Calculated properties

Compound & Symmetry & Functional & Cell volume per atom [Å3/atom] \\
\hline
CoMn7(PO4)12 & P1 & r2SCAN+U & 11.5 \\
VCuAl & P4/nmm & DFT (r2SCAN) & 13.2 \\
Y2CBi & P63/mmc & DFT (r2SCAN) & 22.8 \\
Hf4CoC2 & Cmcm & DFT (r2SCAN) & 15.0 \\
YCoGa2 & Pnma & DFT (r2SCAN) & 17.1 \\
Zr6TiPd & I4/mmm & DFT (r2SCAN) & 21.3 \\
C2H8CaN8O6 & C2/c & r2SCAN+rVV10 & 9.2 \\
FeB2O4 & P-1 & r2SCAN+U & 8.1 \\
BaPa2O6 & P-3m1 & DFT (r2SCAN) & 14.8 \\
Cs2CuBrCl6 & I4/mmm & r2SCAN+rVV10 & 29.4 \\
Am6Mg7H26 & C2/m & DFT (r2SCAN) & 11.1 \\
Mg5RhCu4 & P4/mmm & DFT (r2SCAN) & 15.1 \\
RbKAsCl6 & P312 & r2SCAN+rVV10 & 32.7 \\
CeBr4 & P2/c & r2SCAN+rVV10 & 35.1 \\
AuAt & C2/m & r2SCAN+rVV10 & 36.1 \\
Ti4WAl3 & P4/mmm & DFT (r2SCAN) & 15.9 \\